Computed values

* H-terminated AlN(0001)-(2×2) with N adatoms, neutral Sc atom on Al's site, periodic surface cell, 1.00 nm²: rev-vdW-DF2//r²SCAN+rVV10 (remark: r2SCAN+rVV10 missed its lab check) segregation energy from the fifth atomic layer to the top atomic layer (a covered site) (negative if favourable) 0.32 eV, segregation energy from the fifth atomic layer to the top atomic layer (a site that bears an adatom) (negative if favourable) -1.01 eV, third-atomic-layer segregation energy referenced to the fifth atomic layer (negative if exothermic) -0.90 eV
* H-covered AlN(0001), neutral In atom on Al's site, H on three top atoms in four, 1.00 nm² cell: r²SCAN+rVV10 (remark: this method missed its lab check; includes a rearrangement of the surface) segregation energy from the fifth atomic layer to the top atomic layer (a covered site) (negative if favourable) -1.28 eV, segregation energy from the fifth atomic layer to the top atomic layer (a threefold site) (negative if favourable) -0.68 eV, segregation energy from the fifth atomic layer to the third atomic layer (negative if favourable) 0.03 eV
* GaN (0001) face covered with adsorbed hydrogen, neutral Zn atom on Ga's site, H on 3 of every 4 surface atoms, 1.05 nm² slab cell: r²SCAN+rVV10 (remark: this method missed its lab check; the polar slab has an unscreened field) segregation energy from the fifth atomic layer to the top atomic layer (a covered site) (negative if favourable) 0.01 eV, segregation energy from the fifth atomic layer to the top atomic layer (a threefold site) (negative if favourable) -0.52 eV, third-atomic-layer segregation energy referenced to the fifth atomic layer (negative if exothermic) 0.01 eV
* H-covered AlN(0001), neutral Ga atom on Al's site, H on three top atoms in four, 1.00 nm² cell: HSE06-D3(BJ)//r²SCAN+rVV10 (remark: r2SCAN+rVV10 missed its lab check) segregation energy from the fifth atomic layer to the top atomic layer (a covered site) (negative if favourable) -0.65 eV, segregation energy from the fifth atomic layer to the top atomic layer (a threefold site) (negative if favourable) -0.3 eV, segregation energy from the fifth atomic layer to the third atomic layer (negative if favourable) 0.01 eV